DFT results

RuNiLa<sub>2</sub>O<sub>6</sub> (No. 148) was studied in r2SCAN+U shifted to the HSE06 gap, where its n<sub>o</sub>(589 nm) equals 3.69 and its refractive index for 589 nm light polarised parallel to the c-axis equals 4.24.

PdLi<sub>2</sub>F<sub>5</sub> (No. 63) was studied in r2SCAN shifted to the HSE06 gap, where its calculated excess of the optical onset over the energy gap equals 0.17 eV, its direct absorption onset at α = 10 μm⁻¹ equals 3.07 eV, its direct-transition absorption coefficient α(589 nm) equals 0.00 per μm and its theoretical maximum power conversion efficiency of a 0.5 μm thick solar cell from direct absorption equals 4.3 %.

Within DFT (r2SCAN), SnPu<sub>3</sub>Na<sub>3</sub>S<sub>8</sub> (No. 166) is found to have a Na-site V<sub>zz</sub> of -0.21 ×10²¹ V/m², a (V<sub>xx</sub> − V<sub>yy</sub>)/V<sub>zz</sub> at the Na site of 0.43, a magnitude of C<sub>Q</sub>(Na) of 0.532 MHz, a max. NQR freq. (Na) of 0.274 MHz, a Sn-site V<sub>zz</sub> of -1.32 ×10²¹ V/m² and a (V<sub>xx</sub> − V<sub>yy</sub>)/V<sub>zz</sub> at the Sn site of 0.00.

ordered Ba<sub>0.375</sub>Sr<sub>0.375</sub>Ca<sub>0.25</sub> (No. 71) was studied in DFT (r2SCAN), where its ⟨q<sub>Bader</sub>⟩(Ba) equals 0.50 e, its ⟨q<sub>Bader</sub>⟩(Sr) equals 0.06 e and its ⟨q<sub>Bader</sub>⟩(Ca) equals -0.84 e.